First-principles data

According to DFT (r2SCAN), amorphous Ni50Ta50 with one added Rh atom (inserted into the largest voids, then relaxed, average over sites) (remark: this method missed its lab check; a learned potential made the glass; other atoms move most in some hops; single hops understate the barrier to diffusion) has a lowest hopping barrier (single jump) of 1.72 eV.
At the ωB97M-V//ωB97X-D3(BJ) level, the gas-phase ion-pair formation e⁻ + NtBu → (CH3)2CN⁺ (rearranged) + CH3⁻ + e⁻ (parent molecule: tert-butylnitrene) (remark: not checked against measurements) shows a thermodynamic energy threshold E_thr at 0 K of 6.91 eV.
According to DFT (r2SCAN), P substituting for Al at the coincidence interface of RhAl(110) with O-terminated α-quartz SiO2(0001) (substituting for Al 3.3 Å from the interface plane, one solute atom per 1.25 nm², matched at 10:6 surface cells, rotated by 0°, SiO2 strained by 0.9% and -1.1%) (remark: not checked against measurements; an idealized interface, with no sites tried inside the SiO2; the partner has distorted) has an impurity segregation energy with respect to a substitutional lattice site in bulk RhAl (negative if bound) of -1.64 eV.
At the rev-vdW-DF2 level, CH2CH(CH2)O(a) → CH2CH(CH)O(a) + H(a) on the Rh(211) facet shows a d(C–H) at the transition state for the bond being cleaved of 1.56 Å, a magnitude of the imaginary frequency at the transition state in the rigid-slab approximation of 774 cm-1, a transition-state net Bader charge of the adsorbate of -0.70 e and a zero-point energy correction to the forward activation energy of -0.14 eV.
According to r²SCAN on r²SCAN+rVV10 geometries, an isolated slab with 8 metal-atom layers built from bulk ferroelectric Pca21 Hf0.5Zr0.5O2 in the (011) orientation (polar axis c, Hf and Zr in alternate planes, at +3% biaxial strain, with 1 × (OH⁻ added on the positive face and H⁺ added on the negative face) per 40 Å² cell) (remark: not checked against measurements) has an E_surf (mean of both faces, relative to the equally strained crystal and free H2O at 0 K) of 1.20 J/m^2, an energy relative to the bulk monoclinic (P21/c) phase without strain and free H2O at 0 K of 479.1 meV per cation and an E_bulk(parent crystal, same strain) − E_bulk(monoclinic P21/c, unstrained) of 106.9 meV per cation.
At the ωB97X-D3(BJ) level, gaseous InMe2(OH2) (name: aquadimethylindium) shows an In–C distance (center to ligand) of 2.197 Å, a distance between the indium and oxygen atoms of 2.628 Å, a carbon–indium–carbon angle of 118 deg, a smallest C–In–O bond angle of 86 deg and a largest carbon–indium–oxygen bond angle of 87 deg.
According to ωB97M-V//ωB97X-D3(BJ), the gas-phase dissociation TeCl(OiPr)⁻ → Te(OiPr) + Cl⁻ (remark: not checked against measurements) has a 0 K dissociation energy of 1.10 eV.
According to r²SCAN molecular dynamics, the recoil ejection of F from the surface of α-cristobalite SiO2(101) with 4.9 F per nm² (kick 25° from the outward normal at a random open azimuth to the F atom, which has 1 F-Si bond to the surface and is outermost, 1.63 nm² cell at 0 K) (remark: not checked against measurements) has an estimated outward kinetic energy E_k retained by the fluorine atom after ejection by a recoil of 8.116 eV of 0.03 eV and an estimated outward kinetic energy E_k retained by the fluorine atom after ejection by a recoil of 11.24 eV of 3.05 eV.
At the r²SCAN + Landauer transport level, the CsCl-type IrAl(110) / NaCl-type TaN(111) (7 atomic planes, Ta-terminated) / CsCl-type IrAl(110) junction (layers named in order from the bottom, domain matching 8:12:8 in surface cells, strain within 3.2%, close-packed rows offset in azimuth by 7° then 7° relative to the preceding layer) (remark: this method missed its lab check on sharp joins of pure metals; an idealized interface; a layer is distorted or partly rebuilt) shows a specific resistance of 26.7 fΩ m², a mean electron reflection probability of 88.6 % and a Landauer conductance per unit area of 0.03321 ×10¹⁵ S/m².
According to DLPNO-CCSD(T)/CBS//B3LYP-D4 plus ωB97M-V/SMD solvation, the aqueous cleavage of the Si-F bond of Si(OSiH3)2(OH)-F (a cluster model of fluorinated SiO2) by OH⁻ (microsolvated by 3 extra waters, 1 mol/L etchant, associative route) (remark: this method missed its lab check) has a ΔG of the reactant complex vs. separated reactants (25 °C) of -28.9 kJ/mol, a relative Gibbs free energy of TS1 (Si-O bond forming and 2 H transfers, 25 °C, separated reactants set to zero) of 41.6 kJ/mol, a ΔG(separated reactants → intermediate adduct) at 25 °C of -22.3 kJ/mol, a ΔG‡(TS2) with respect to the separated reactants for Si–F bond scission at 25 °C of -9.0 kJ/mol and a Gibbs free energy of the product complex relative to the separated reactants at 25 °C of -26.4 kJ/mol.
At the DFT (PBEsol) level, AuLaSn (No. 186) (r2SCAN-relaxed structure) (remark: its Fermi surface is small, so slight doping could change this greatly) shows a ρ₀λ product along a (constant mean free path approximation) of 153 ×10⁻¹⁶ Ω m², a (ρ₀λ)_c, constant mean free path of 299 ×10⁻¹⁶ Ω m² and a constant-mean-free-path ρλ (harmonic mean over the three principal axes) of 183 ×10⁻¹⁶ Ω m².
At the HSE06 on r²SCAN geometries level, an O atom (bonded to 2 In and 2 Ga; 3.66 Å from the defect) at an O vacancy holding one H (charge +1; as H on metal; the missing O was bonded to 3 In and 1 Ga; nearest metals In at 1.9 Å, In at 2.1 Å, Ga at 2.4 Å, In at 2.4 Å and Ga at 3.3 Å) in non-crystalline InGaZnO4 (remark: such values missed their lab check; a learned potential made the glass; includes a lasting rearrangement of the glass) shows a ¹⁷O quadrupolar coupling constant C_Q of -1.38 MHz.
According to r²SCAN+rVV10, TiF4 adsorbed on a bare anatase TiO2(101) slab (intact molecule, surface coverage 0.86 nm^-2) has a surface preparation energy (distortion to the adsorption geometry) of 0.87 eV, an adsorbate deformation energy of 1.44 eV, an interaction energy (E_int) of the distorted fragments, adsorbate and surface of -3.90 eV, a non-local dispersion part of the adsorption energy of -0.34 eV, an adsorption-induced change in zero-point energy of 0.04 eV and a maximum adsorbate vibrational wavenumber (harmonic approximation) of 756 cm-1.
At the RPBE ΔSCF on r²SCAN+rVV10 geometries level, a C atom (in C6H18N3Si; bonded to 3 H and N; one of 6 alike) of reacted SiH(NMe2)3 (split into C6H18N3Si (on Co) and H (on Co)) on bare (0001)-oriented cobalt surface (adsorbed at an areal density of 1.19/nm²) (remark: not checked against measurements; other products may be lower; the hole is probably overscreened in this small cell; a charge-transfer final state, so the main line may lie higher) shows a ΔBE(C 1s) vs. C bonded to 3 H and N in SiH(NMe2)3(g) (adsorbate-free surface work function added) of 0.00 eV.
According to PBE0-D3(BJ)//ωB97X-D3(BJ), the gas-phase dissociative ionization e⁻ + SiEtF3 → SiF3 + C2H5⁺ + 2 e⁻ (remark: not checked against measurements) has a thermodynamic energy threshold E_thr at 0 K of 12.17 eV.
According to PBEsol + Boltzmann transport with a constant relaxation time, La2Zn17 (No. 166) (r2SCAN-relaxed structure) (remark: the same calculation in r2SCAN missed its lab check on Hall coefficients for a constant mean free path) has an ordinary low-field Hall coefficient R_H for B ∥ a at 295 K (negative for electrons) of 1.68 ×10⁻¹⁰ m³/C, a low-field ordinary Hall coefficient R_H at 295 K for B ∥ c of 4.53 ×10⁻¹⁰ m³/C and a 295 K ordinary Hall coeff. (low field, avg. over directions, − for electrons, + for holes) of 2.63 ×10⁻¹⁰ m³/C.
According to HSE06 on r²SCAN geometries, shear displacement of 1/3[-12-10] across the (10-10) slip plane in silicon carbide (No. 186) (slip between atomic layers separated by 1.78 Å) (remark: not checked against measurements) has a γ_usf with in-plane atomic positions held fixed and relaxation along the plane normal of 4346 mJ/m².
At the RPBE level, the Ru vacancy on the (11-20) surface of hcp Ru (ideal truncation of the bulk crystal) (remark: the same calculation in r2SCAN missed its lab check on pure metals' adatoms; uses lower magnetic states in which it wasn't relaxed; this ideal face wouldn't be stable in equilibrium) shows a diffusion barrier E_m along [001] of 0.77 eV, an E_a (E_f + E_m) for diffusion along [001] of 1.01 eV, a migration barrier across [001] of 1.48 eV and an activation energy for diffusion perpendicular to [001] (sum of formation and migration energies) of 1.72 eV.
At the HSE06 ΔSCF on r²SCAN+rVV10 geometries level, a surface Al atom (bonded to 5 O, and to O of the adsorbate; 0.9 Å below the adsorbate-free surface's top heavy atom) beside the adsorbed product of the step OH* + CF3COOH → O2CCF3* + H2O on hydroxylated α-Al2O3(0001), with 15.3 bridging OH per nm² (coverage 0.73 per nm²) (remark: its lab check passed, but had no case like this; its calibration, in a metal, may not carry over; the product may have lower forms) shows a binding energy E_b of the aluminum 2p3/2 level with respect to the vacuum level of the surface without adsorbates (calibrated to one measured line) of 77.68 eV.
At the r²SCAN+rVV10 level, Mg-doped wurtzite ZnO with Mg on 66.7% of cation sites ((0001) thin film under -1% biaxial strain, one quasirandom Mg32Zn16O48 supercell) (remark: the same calculation in HSE06 missed its lab check) shows a calculated energy band gap (counting any defect levels) of 2.95 eV.
At the DFT (r2SCAN) level, GaAs (F-43m) (in tension along [211], other stresses relaxed) shows a true tensile stress at 1% strain of 1.20 GPa, a true tensile stress at 2.5% strain of 2.97 GPa, a true tensile stress at 5% strain of 5.70 GPa, a true tensile stress at 7.5% strain of 8.15 GPa, a true tensile stress at 10% strain of 10.2 GPa and a true tensile stress at 12.5% strain of 11.9 GPa.
According to r²SCAN+rVV10, Be and Zr co-doped wurtzite AlN (4.17% and 4.17% of cation sites, respectively) (stress-free, Al44Be2Zr2N48 SQS supercell, one configuration) has an effective coordination number of Al of 4.0, an average bond distance of Al to its bonded neighbors of 1.890 Å, an effective coordination number of Be of 3.9, an average bond distance of Be to its bonded neighbors of 1.834 Å, an effective coordination number of Zr of 4.0 and an average bond distance of Zr to its bonded neighbors of 2.046 Å.
According to RPBE//r²SCAN+rVV10, tetrakis(dimethylamido)molybdenum adsorbed on clean (001) surface of C54-type TiSi2 (simulation cell cross-section 1.57 nm²) (remark: not checked against measurements; the slab has a lower form) has an adsorption energy of the intact molecule, negative when bound of -0.92 eV.
At the binary-encounter-Bethe (BEB) theory on Hartree-Fock orbitals with an ωB97M-V threshold level, gaseous EtCOOH (name: propionic acid) (remark: not checked against measurements) shows a total ionization cross section at an incident electron energy of 12 eV of 0.101 Å², a total ionization cross section at an incident electron energy of 15 eV of 0.545 Å², a total ionization cross section at an incident electron energy of 20 eV of 2.24 Å², a total ionization cross section at an incident electron energy of 30 eV of 5.41 Å², a total ionization cross section at an incident electron energy of 50 eV of 8.50 Å² and a total ionization cross section at an incident electron energy of 70 eV of 9.48 Å².
According to DFT (r2SCAN), tantalum metal (No. 229) ((100) biaxial tension, equal in-plane strains, zero out-of-plane normal stress) has an average in-plane true stress at 0.8% biaxial strain of 1.80 GPa, an average in-plane true stress at 2% biaxial strain of 4.35 GPa, an average in-plane true stress at 3% biaxial strain of 5.97 GPa, an average in-plane true stress at 3.5% biaxial strain of 6.43 GPa, an average in-plane true stress at 3.8% biaxial strain of 6.39 GPa and an average in-plane true stress at 4% biaxial strain of 6.11 GPa.
At the HISS level, vanadium at an interstitial site in zincblende GeSi (chemically ordered alloy, total spin moment of 3 μ_B in the +2 charge state and 4 μ_B in the +1 charge state) (remark: such values missed their lab check) shows a Franck–Condon shift d_FC in charge state +2, from the geometry of charge state +1 of 0.02 eV, a Huang–Rhys factor in charge state +2, starting from the geometry of charge state +1 of 0.87, a 1D effective phonon energy ħΩ, charge +2, +2/+1 CCD of 22 meV, a Franck–Condon shift d_FC in charge state +1, from the geometry of charge state +2 of 0.02 eV, a Huang–Rhys factor in charge state +1, starting from the geometry of charge state +2 of 0.86 and a 1D effective phonon energy ħΩ, charge +1, +2/+1 CCD of 22 meV.
According to ωB97M-V/SMD//B3LYP-D4 with no outer waters, the aqueous [WO2(HPO4)(OH)(H2O)2]⁻ ion (distorted octahedral, singlet, ligand bound by 1 phosphoryl O, protonated at phosphoryl O; ligand, in any protonation state: phosphate) has an IAO net charge q(W) of 2.05 e, an IAO-derived net charge of bound HPO4 of -1.35 e, an IAO charge q(O_oxo), mean per ligand of -0.72 e, an IAO charge per coordinated H2O (avg.) of 0.08 e, a hydroxo ligand charge q(OH) from IAO population analysis of -0.42 e and a highest IAO charge on any H atom of 0.431 e.
According to transition-state theory on r²SCAN+rVV10, tetrakis(dimethylamido)zirconium adsorbed on a full inhibitor layer of acetic acid (bound by AcOH → C2H3O2* + ½ H2; 5.6 per nm²) on bare (100) face of TiN (1.78 nm² supercell, gas pressure 10 Pa) (remark: not checked against measurements; its electronic state is in doubt; with estimated vibrations) has a log10 of the equilibrium fractional coverage by the intact molecule at 250 °C, ignoring reactions of -10.6.
At the HSE06 on r²SCAN geometries level, β-Ga2O3 (C2/m) with Zr on 4.17% of the Ga sites (1.6×10²¹ cm⁻³) (periodic array of neutral dopants, site beside 6 O, at the undoped r2SCAN lattice, site symmetry m, no spin-orbit coupling) (remark: this method missed its lab check) shows an optical bandgap increase with E_F raised rigidly in the undoped host bands to give the same electron count of 1.395 eV, a rigid-band electron optical effective mass of the undoped host at equal carrier density of 0.466 m_0 and a bare plasma energy for the same number of electrons in the rigid bands of the undoped host of 2.17 eV.
According to LAK on r²SCAN geometries, a Zn atom (bonded to 4 O at 1.93 to 2.12 Å) in amorphous Ga-Zn oxide (Ga:Zn = 1:2) (defect-free, quenched sample 1) (remark: such values missed their lab check; a learned potential made the glass) has a C_Q (e²qQ/h) of ⁶⁷Zn of 19.9 MHz.
At the r²SCAN on r²SCAN+rVV10 geometries level, a C atom (in C5HF6O2; bonded to H and 2 C) of reacted hexafluoroacetylacetone (enol) (split into C5HF6O2 (on Hf) and H (on O)) on amorphous HfO2 surface with OH at an areal density of 6.7 nm⁻² (adsorbed at an areal density of 0.84/nm²) (remark: one small patch, and a learned potential made the glass; other products may be lower) shows a Bader atomic charge q(C) in the electronic ground state of 0.18 e, a Bader charge of C with the core hole (hole charge included) of -1.20 e and an adsorbate Bader electron gain in the core-hole state (overstates charge transfer) of 0.12.
At the DD-PBE0 on r²SCAN geometries level, an extra Cu atom in amorphous La2Si2O7 (charge +1, Fermi level at mid-gap, mean over cells' lowest sites) (remark: not checked against measurements; a learned potential made the glass; the glass settled further in some cells) shows an insertion energy relative to an isolated Cu atom of -2.65 eV.